r2SCAN+D3(BJ) gives Bi2S2Te (C2/m) (ε_[100] = -0.75%, uniaxial) a volume per atom of 29 Å3/atom.
r²SCAN predicts that CsScSSe (R3m) has a formation energy per atom of -1.9 eV per atom.
r²SCAN gives ZnBeS2 (R3m) (biaxial ε∥ = -1.6%, (0001) plane) a volume per atom of 17 Å3/atom.
PBEsol gives K2InBiI4Br2 (P1) a longitudinal wave velocity of the polycrystalline aggregate of 2.184 km/s, an aggregate shear-wave velocity VS of 1.026 km/s and a Debye temperature from elastic wave velocities of 98.55 K.
PBEsol gives SrH4O2Br2 (C2/m) a me* of 0.44 m0.
LDA gives Ga2InCo4Mn (Pmmm) a density of electronic states g(E) within roughly 0.2 eV on either side of the Fermi level of 0.650 states/eV per atom, a DOS spin polarization near EF of 36.90 % and a highest spin moment of any atom of 3.100 Bohr magnetons.
HSE06 gives SnGe (Pmna) (remark: doubtful: the k-mesh, or the interpolation on it, may be too coarse) a density of electronic states g(E) within roughly 0.2 eV on either side of the Fermi level of 0.032 states/eV per atom.
r2SCAN+D3(BJ) predicts that In4Al2AsSb5 (P3m1) (-1% biaxial strain in the (0001) plane) (remark: doubtful: the gap is so narrow that the bands may be crossed or inverted) has a calculated E_gap of 0.1 eV.